Simulation summary

When zinc-blende magnesium selenide (F4̄3m) is calculated with DD-r2SCANH with spin-orbit coupling, the calculated band-gap energy is 4.5 eV. As measured, it has a band gap of 4.05 eV (zinc blende, 300 K).
We ran DFT (r2SCAN) on Ca₅Si₂N₆ (C2/m) and found that its E_f is -1.3 eV per atom.
When ordered AlAs₀.₂₅P₀.₇₅ (Pm) is calculated with DFT (r2SCAN), the ε∞ (r2SCAN) is 7.57.
When Cr5MnAs2 (P-4m2) (no spin) is calculated with DFT-PBE, the elastic shear modulus is 112 GPa and the Young's modulus is 289 GPa.
We ran DFT-PBE on NbOsSi (P6̄2m) (non-spin-polarized) and found that its average volume per atom is 15 Å³ per atom.
We ran r2SCANh on Li₇N₂Cl (Cmmm) and found that its E_f is -0.8 eV per atom.
We ran HSEsol on Na3Cu3P2 (R-3m) and found that its total magnetic moment per atom is 0.0 μ_B/atom.
We ran hybrid DFT (HSE06) on YbBrF (P4/nmm) and found that its calculated band-gap energy is 3.2 eV.